Crystal  Symmetry  Functional  Formation energy [eV per atom]
TaCoSr₂O₆  Fm3̄m  r2SCAN+U  -2.87
TlHg2SbTe4  R-3m  r2SCAN+rVV10  -0.17
Pb₆UY  P4/mmm  DFT-r2SCAN  -0.25
Mn₅Li₁₁SbO₁₈  Cc  r2SCAN+U  -2.14